DFT results

[HISS] Ga dangling bond (backed by three N) with Si in place of the Ga near the interface of SiO2 on GaN(1-100), 0.6 Å into the GaN from interface 1 (remark: one site in one model; the same calculation in HSE06 missed its lab check): (+2/+1) charge transition level above the VBM of GaN = 1.89 eV, (+1/0) charge transition level above the VBM of GaN = 3.32 eV